{"formula": "rutile GeO2", "sg": "P42/mnm", "case": "Fe on Ge's site", "xc": "DD-RSH-CAM", "d_min(Fe–O), q = +1 [angstrom]": 1.89, "Δr(Fe) from the lattice site, q = +1 [angstrom]": 0.00, "d_min(Fe–O), q = 0 [angstrom]": 1.89, "Δr(Fe) from the lattice site, q = 0 [angstrom]": 0.00, "d_min(Fe–O), q = -1 [angstrom]": 1.97, "Δr(Fe) from the lattice site, q = -1 [angstrom]": 0.00}
{"formula": "polar orthorhombic ZrO2", "case": "interstitial iron atom (Fe_i)", "xc": "DD-RSH-CAM", "d_min(Fe–O), q = +5 [angstrom]": 1.81, "d_min(Fe–O), q = +4 [angstrom]": 1.82, "d_min(Fe–O), q = +3 [angstrom]": 1.92, "d_min(Fe–O), q = +2 [angstrom]": 1.97, "d_min(Fe–O), q = +1 [angstrom]": 1.96, "d_min(Fe–O), q = 0 [angstrom]": 1.94}